Pt4YCa3 (space group I4/mmm), neutral Y antisite on the Ca site (YCa) (8-fold site), 32-atom host supercell
functional: DFT-PBEsol
remark: doubtful
average DOS within approximately ±0.4 eV of the Fermi level: 0.326 states/eV per atom

Al2InNP2(100) surface (space group Imm2), d_slab = 3.8 Å
functional: DFT-r2SCAN
calculated band-gap energy: 2.75 eV

TaInBaO5 (space group C2/c), neutral In antisite on the Ta site (InTa), 32-atom simulation cell, with respect to the elemental phases
functional: DFT-r2SCAN
formation enthalpy: 9.59 eV

MgCN2 (space group R-3m), As substituting for C, 1 in 8
functional: BEEF-vdW
remark: doubtful
calculated largest eigenvalue gap in the neighborhood of the Fermi level: 1.061 eV

Al4In2P3Sb3 (space group P3m1), Zn at the In position (ZnIn) (next to 3 P and 1 Sb), substitution level 1/8
functional: SOGGA11
calculated gap between the highest occupied and lowest unoccupied levels: 0.000 eV

MgCuInTe3 (space group Cm)
functional: PET-OMat-S (machine-learned potential)
B_0: 39 GPa

Co2La2GeSi (space group P4mm)
functional: SOGGA
maximum atom-resolved spin moment: 0.404 μ_B

Ge6Si9Sb (space group P1), middle dopant–dopant configuration
functional: DFT-HSE06
calculated largest eigenvalue gap in the neighborhood of the Fermi level: 0.601 eV
calculated gap between the highest occupied and lowest unoccupied levels: 0.000 eV